DFT results

crystal  case  theory  remark  E_CBM - E(-1/+1) [eV]
substitutional F at the O site in amorphous InGaZnO4  first shell of the O site before the defect is introduced: Ga at 1.91 Å, In at 2.14, 2.26 and 2.33 Å  HISS  a learned potential made the glass; not checked against measurements; one site in one model  -0.92